Computed values

With PBEsol, we obtain for the band of the umbrella of CH3 bonded to C (one mode per cell) at the reacting site after the step O-H* + Si(nPr)Cl3 → O-Si(nPr)Cl2* + HCl on amorphous SiO2 surface model (OH coverage = 4.1 nm⁻²) (cell area 1.5 nm²) (remark: not checked against measurements; one small patch, and a learned potential made the glass; the product may have lower forms; rough, from few k-points) an in-plane infrared intensity Ix + Iy per cell of 2.4 km/mol.

Calculations on the band of the symmetric N-H stretch of NH2 bonded to Si (4 modes per cell) at the reacting site before the step N-H* + HfCl4 → N-HfCl3* + HCl on silicon (100)-(2×1) surface with one NH2 group and one hydrogen atom per dimer and the groups lined up on one side of the row (cell area 1.2 nm²) with r²SCAN+rVV10 (remark: not checked against measurements; this method's intensities are noisy on Si and Ge, and weak ones by twofold or more) yield an IR intensity per cell with the field normal to the surface of 19 km/mol.

With rev-vdW-DF2, we obtain for the band of the bend of OH bonded to two Hf (the 3rd highest in wavenumber of 4 such; one mode per cell) at the reacting site after the step O-H* + WF6 → O-WF5* + HF on hydroxylated monoclinic HfO2(-111) with terminal and bridging OH densities of 2.3 and 2.3 nm⁻² respectively (cell area 1.3 nm²) (remark: not checked against measurements; the product may have lower forms; less sure, as it couples to atoms that were held) an IR intensity per cell with the field normal to the surface of 22 km/mol.

Calculations on the band of the C-C stretch of CH3 bonded to C (mixed with the N-C stretch of CH3 bonded to N; rock of CH3 bonded to C; the lower in wavenumber of 2 such; one mode per cell) at the reacting site after the step O-H* + Hf(NEtMe)4 → O-Hf(NEtMe)3* + HNEtMe on germanium (100)-(2×1) surface with one OH group and one hydrogen atom per dimer and the groups lined up on one side of the row (cell area 1.3 nm²) with PBEsol (remark: not checked against measurements; the product may have lower forms; rough, from few k-points) yield an in-plane infrared intensity Ix + Iy per cell of 120 km/mol.

Calculations on the band of the C-H stretch of CH bonded to two C and Hf (5 modes per cell) at the reacting site after the step N-H* + HfCp(NMe2)3 → N-Hf(C5H5)(NMe2)2* + HNMe2 on β-Si3N4(0001) surface terminated with 6.0 NH2 and 6.0 NH per nm² (cell area 1.5 nm²) with r²SCAN+rVV10 (remark: not checked against measurements; the product may have lower forms) yield an IR intensity per cell with the field normal to the surface of 3.6 km/mol.

Calculations on the band of the antisymmetric N-H stretch of weakly hydrogen-bonded NH2 bonded to Al and Hf (one mode per cell) at the reacting site after the step N-H* + Hf(NMe2)4 → N-Hf(NMe2)3* + HNMe2 on AlN(10-10), with one NH2 on each top Al and one H on each top N (0.9 nm² cell) with r²SCAN+rVV10 (remark: not checked against measurements; noisy force constants; the product may have lower forms) yield an IR intensity per cell with the field normal to the surface of 1.9 km/mol.

With PBEsol, we obtain for the band of the symmetric C-H stretch of CH3 bonded to Si (3 modes per cell) at the reacting site after the step SiMe3(NMe2) → SiMe3* + NMe2* on bare α-Al2O3(0001) (1.4 nm² cell) (remark: not checked against measurements; the product may have lower forms) an IR intensity per cell with the field normal to the surface of 11 km/mol.